DFT results

formula	symmetry	system	method	remark	result
aluminium nitride	-	zirconium substitutional on aluminum neighboring interstitial nitrogen, charge -2, Cs symmetry, local vibrational mode: the highest of 3	DFT-r2SCAN	-	squared amplitude of the normalized mass-weighted eigenvector on one N atom at a distance of 2.28 Å from the defect N 0.75; fractional contribution to the mode kinetic energy from an Al atom in the neighbourhood of the defect 0.12; mode kinetic energy fraction on the defect N 0.10
indium monophosphide	-	phosphorus antisite on the indium site, charge 0, C3v symmetry, local vibrational mode: the 5th highest of 6, mostly of atoms other than the defect's P, in a phonon gap	DFT-r2SCAN	-	weight in the mode's kinetic energy distribution (KED) of a single P at 2.26 Å from the defect P, highest of 3 such atoms 0.41; 2nd largest fractional contribution to the kinetic energy of the mode among the 3 phosphorus atoms 2.26 Å from the defect's phosphorus atom 0.19; weight in the mode's kinetic energy distribution (KED) of a single P at 2.26 Å from the defect P, 3rd highest of 3 such atoms 0.12; fractional contribution to the mode kinetic energy from a P atom in the neighbourhood of the defect 0.09
cubic diamond (carbon)	-	substitutional magnesium neighboring an interstitial hydrogen atom, charge -1, Cs symmetry, local vibrational mode: the highest of 4, mainly a stretch of C-H	DFT-r2SCAN	may depend on the cell's size and k-points	mode kinetic energy fraction on the defect H 0.95; kinetic energy distribution (KED) fraction for one carbon atom 1.03 Å from the defect's hydrogen 0.05; angle between ⟨111⟩ and the displacement of the defect H atom 5 deg
α-quartz germanium(IV) oxide	P3$_1$21	nitrogen substitutional on oxygen neighboring a nitrogen substitutional on oxygen, charge +1, C1 symmetry, local vibrational mode: the 2nd highest of 5, in a phonon gap	DFT-r2SCAN	-	fractional contribution to the mode kinetic energy from an O atom in the neighbourhood of the defect 0.30; E$_{kin}$(atom)/E$_{kin}$(mode) for the other of the two N atoms in the defect 0.25; KE(N)/KE(mode) for one of the defect's two N atoms 0.24; kinetic energy distribution (KED) fraction for one germanium atom 1.96 Å from the defect's nitrogen 0.04; inclination to the c axis of the motion of the other atom of the defect's nitrogen pair 52 deg
gallium monoarsenide	-	nitrogen substitutional on arsenic neighboring a silicon substitutional on arsenic, charge -1, Cs symmetry, local vibrational mode: the 3rd highest of 6	DFT-r2SCAN	-	mode kinetic energy fraction on the defect N 0.93; angle between ⟨111⟩ and the displacement of the defect N atom 14 deg
germanium	-	substitutional carbon neighboring substitutional phosphorus, at the measured lattice, charge -1, C3v symmetry, local vibrational mode: the 2nd highest of 2, 2-fold degenerate	DFT-r2SCAN	-	mode kinetic energy fraction on the defect P 0.73; squared amplitude of the normalized mass-weighted eigenvector on a Ge atom 2.37 Å from the defect P, largest of 3 such values 0.08; 2nd highest kinetic energy distribution (KED) fraction among the 3 germanium atoms 2.37 Å from the defect's phosphorus 0.08; 3rd highest kinetic energy distribution (KED) fraction among the 3 germanium atoms 2.37 Å from the defect's phosphorus 0.08
alpha-Al2O3	R-3c	C on O's site next to Mg on Al's site, charge 0, C1 symmetry, local vibrational mode: the only one	DFT-r2SCAN	-	mode kinetic energy fraction on the defect C 0.72; mode kinetic energy fraction on Al at 1.93 Å from the defect's C 0.12; mode kinetic energy fraction on Al at 1.99 Å from the defect's C 0.04; angle between the c axis and the displacement of the defect C atom 49 deg
gallium mononitride	-	aluminum substitutional on gallium neighboring an interstitial beryllium atom, charge +2, Cs symmetry, local vibrational mode: the 3rd highest of 10 found about its light atoms	DFT-r2SCAN	further local modes may be missing	mode kinetic energy fraction on N at 1.83 Å from the defect's Al 0.43; mode kinetic energy fraction on the defect Al 0.25; mode kinetic energy fraction on N at 1.85 Å from the defect's Al 0.11; mode kinetic energy fraction on the defect Be 0.02; angle between the c axis and the displacement of the defect Al atom 48 deg